| Compound | Case | Method | Remark | Solution energy (taking up bixbyite In2O3 and giving off monoclinic HfO2) [eV per In] | Vacuum-level offset of the doped film minus that of the undoped film (dopant-side face relative to the opposite face) [eV] |
|---|---|---|---|---|---|
| vacuum-separated HfO2 (101) slab containing 6 cation planes and constructed from the tetragonal structure (space group P42/nmc) | indexing cell: 3.6 × 3.6 × 5.2 Å, surfaces: bare, defects per 45 Å² cell: 2 In_Hf and 1 V_O, dopant position: second cation layer | LDA on r2SCAN+rVV10 geometries | not checked against measurements; the doped film is only metastable | 0.224 | -0.83 |